DFT results

1. (110) cubic Ag3Ge2Si3P6 surface (space group I-43m): r²SCAN WF 4.60 eV
2. monoclinic AuAl (space group P2_1/m): LDA E_form -0.41 eV per atom; vs measured: AuAl (phase not stated): formation enthalpy -18.5 kcal/mol (298 K)
3. pseudowollastonite-type BaGeO3 (space group C2/c): r²SCAN ρ 4.68 g/cm^3, E_compound − E_competing phases -32 meV/atom, crystal binding energy relative to isolated atoms 5.39 eV per atom; vs measured: BaGeO3 (hexagonal): density 4.73 g/cm³
4. (110) cubic TaTc24Sn4 surface (space group I-43m): r²SCAN WF 4.53 eV